Simulation summary

Bi2ZnTiO6 (R3) by DFT (r2SCAN) -> formation energy -1.96 eV per atom
SrC2 (R-3m) by DFT (r2SCAN) -> formation energy 0.26 eV per atom [lab value: SrC2 (tetragonal, I4/mmm): formation enthalpy -84.5 kJ/mol (298 K)]
LiTaMnH6 (F-43m), (110) surface by DFT (r2SCAN) -> work function φ 3.83 eV
BaRu2O5 (Cmmm) by DFT (r2SCAN) -> crystallographic density D_x 7.04 g cm⁻³, signed distance to the hull of all other phases (positive above) 112 meV atom⁻¹, cohesive energy E_c 5.22 eV per atom
TiMnRuGa (F-43m), (331) facet by r2SCAN+rVV10 -> E_surf 2.20 J/m2
FeZnP2 (P63/mmc), (10-12) facet by DFT (r2SCAN) -> work function φ 4.71 eV
Sr2ZnGe (P21/m) by DFT (r2SCAN) -> atomic volume 29.8 Å^3/atom
V3O7 (C2/c) by r2SCAN+U -> formation energy -2.35 eV per atom [lab value: formation enthalpy -2327.9 kJ/mol, or -2.4127 eV/atom (298 K)]
LiNbFeGa (F-43m), j: 0.4, double counting: fixed, bands: r2scan, kelvin: 600 by r2SCAN+DMFT at 600 K with J = 0.4 eV and a fixed double counting -> magnetic-ion contribution to the states at the poorer edge of the DMFT gap (0 if there is no gap or a wide band sets it) 0.00 %
AgSbTeS (Pnma) by vdW-DF3-opt2 -> crystallographic density D_x 5.86 g cm⁻³, signed distance to the hull of all other phases (positive above) 75 meV atom⁻¹
BiPtO4 (P-1) by r2SCAN+rVV10 -> crystallographic density D_x 10.05 g cm⁻³, signed distance to the hull of all other phases (positive above) 83 meV atom⁻¹, cohesive energy E_c 4.26 eV per atom, density of states at the Fermi level 0.17 per eV per atom
CaYCo2C2 (P-4m2) by DFT (r2SCAN) -> max. atomic moment 1.50 Bohr magnetons, magnetic polarization J 0.00 T, absolute value of the spin polarization at E_F 0.00 %, energy by which FM order is favored over the best competing order -66 meV per magnetic atom